First-principles data

Q: What does DFT-r2SCAN give for UReO6 (P4/mmm)?
A: The density of states within about 0.4 eV of the Fermi level is 0.585 states/eV per atom and the energy of mixing from UO3 and ReO3 in the Pm-3m structure is 140.6 meV/atom.

Task: estimate the DFT (LDA) result for TiFeCoGa (F-43m) (remark: doubtful: it includes the strain energy of another functional's geometry).
Answer: formation energy -0.52 eV/atom

Q: What does TM give for PtAu3(110) surface (Pmmm) (d_slab = 4.6 Å)?
A: The calculated band gap is 0.00 eV.

Task: estimate the r²SCAN+SOC result for a Mo substitutional on Ti in TiIr4Zn2Ga (P4/mmm) (sublattice concentration 1/4).
Answer: substitution energy 2.65 eV